When a neutral Mg-on-In antisite defect (Mg_{In}) (site 1 of 2) in Mg7In4Sn (P-3m1) (48-atom supercell, referenced to the pure elements) is calculated with LDA (remark: doubtful: it includes the strain energy of another functional's geometry), the E_form is 0.27 eV.
We ran PBEsol on AgBiOSe (P4/nmm) and found that its ΘD (elastic) is 252.3 K.
When P substituting for S in Cu2ZnSnS4 (I-4) (1 in 16) is calculated with LDA (remark: doubtful: it includes the strain energy of another functional's geometry), the substitution energy E_sub is 1.35 eV.
When a neutral interstitial O atom (O_{i}) in ordered Ga0.2Al0.8As0.4Sb0.6 (P1) (40-atom supercell, referenced to the pure elements) is calculated with r²SCAN+D4 (remark: doubtful: it includes the strain energy of another functional's geometry), the E_form is -1.69 eV.
We ran HSE06 on Y2BiTe (R-3m) and found that its computed band gap is 0.00 eV.
When LaCu2 (I4_1/amd) is calculated with r²SCAN+SOC (remark: doubtful: it includes the strain energy of another functional's geometry), the enthalpy of formation is -0.19 eV/atom.
We ran HSE12s on Au8AgZn6(10-11) surface (R-3) (11.9 Å thick layer) (remark: doubtful: it includes the strain energy of another functional's geometry) and found that its γ_surf is 0.56 J/m^2.
When Ca3Pd2Ag(110) surface (P4/mmm) (7.5 Å thick layer) is calculated with LDA (remark: doubtful), the electronic density of states near the Fermi level (within about 0.2 eV) is 0.358 states/eV per atom.